Simulation summary

Calculations on ZrPdSn in F-43m with r2SCAN yield a maximum thickness-shear electromechanical coupling coefficient k² of 0.1 %, a max. clamped-film piezoelectric constant e31,f of 0.11 C m⁻² and a highest thin-film figure of merit for energy harvesting (e31,f²/ε) of 0.1 GPa.